Calculated properties

Q: What does r2SCAN + T-matrix and Boltzmann transport give for the point defect Mn$_{i}$ in β-silicon carbide (q = +2, 5 unpaired spins, without phonon-carrier scattering) (remark: this method missed its lab check on dopants that give free carriers; the defect's scattering is probably a little low; leaves out scattering by the defect's spin or reorientation; may not be converged in the phonon mesh; rough, as it's largely extrapolated to long waves)?
A: The lattice thermal conductivity at 300 K (1e21 defects/cm³) is 91.8 W/(m K).